SCAN predicts that rhombohedral Ir4Sb3AsSe4 (No. 146) (remark: doubtful: it includes the strain energy of another functional's geometry) has a ΔEf of -0.51 eV per atom.

SG4 gives trigonal Al3B3As4Sb2 (No. 156) a ΔEf of 0.19 eV per atom.

r2SCAN+SOC predicts that hexagonal HfZr2VN4 (No. 187) has a ΔEf of -1.59 eV per atom.

SevenNet-0 (machine-learned potential) predicts that rhombohedral LaSeF (No. 166) has a ΔEf of -2.95 eV per atom.

MS-B86bl predicts that TaRuAs (F-43m) has a ΔEf of -0.44 eV per atom.

PET-MAD-S 1.6 (machine-learned potential) gives orthorhombic BaPdIn2 (No. 63) a ΔEf of -0.66 eV per atom.

vdW-DF2 gives tetragonal Sc4Ga2N (No. 139) a ΔEf of -0.87 eV per atom.

LDA gives monoclinic Ga4BNP4 (No. 8) (remark: doubtful: it includes the strain energy of another functional's geometry) a ΔEf of -0.34 eV per atom.

BEEF-vdW gives Gd2ScInO (P4/mmm) (remark: not the ground state) a ΔEf of -1.41 eV per atom.

MACE-MPA-0 (machine-learned potential) predicts that cubic K2TiTeO6 (No. 225) has a ΔEf of -2.02 eV per atom.

SG4 predicts that monoclinic Sn3Ge2Si3 (No. 8) has a ΔEf of 0.11 eV per atom.

PBEsol predicts that CuCoP (P4/nmm) has a ΔEf of -0.38 eV per atom.

PBEsol predicts that tetragonal Al2HfZn3 (No. 123) has a ΔEf of -0.07 eV per atom.

r2SCAN gives HfSnO (P3m1) a ΔEf of -1.62 eV per atom.

PBEsol gives cubic Sc6AlSnC2 (No. 225) a ΔEf of -0.76 eV per atom.

r2SCAN gives hexagonal Ta2Nb3CN4 (No. 187) a ΔEf of -1.15 eV per atom.